DFT results

low-density amorphous structure of InGaZnO₄ at 5.24 grams per cubic centimetre, O atom (neighbours Ga at 1.83 Å (which has 4 O), Zn at 1.93 Å (4 O), Zn at 1.95 Å (4 O)), defect-free, melt-quenched sample 8
functional: r2SCAN meta-GGA
remark: not checked against measurements; a learned potential made the glass
O 1s binding energy shift in the initial-state approximation, relative to the O mean in the pristine film: -0.14 eV